First-principles data

According to r²SCAN, CoNi₃Cu₄(112̄0) (R3m, no. 160) (3.7 Å slab) has an electron work function of 4.42 eV.
At the optPBE-vdW level, Oᵢ× in Ta₄CoAl (P4/mcc, no. 124) (24-atom simulation cell) shows a DOS near EF (about ±0.4 eV) of 0.820 states/eV per atom.
According to BLYP, BaPdAg₂In₄(101̄0) (R3̄m, no. 166) (6.7 Å slab) (remark: doubtful: it includes the strain energy of another functional's geometry) has a specific surface energy of 0.38 J m⁻².
At the r²SCAN level, the (100) surface of WAg (Cmme) (9.4 Å film) shows a mean nearest-neighbor separation of 2.632 Å, a slab thickness between the outermost nuclei of 8.221 Å and a shortest interatomic distance of 2.440 Å.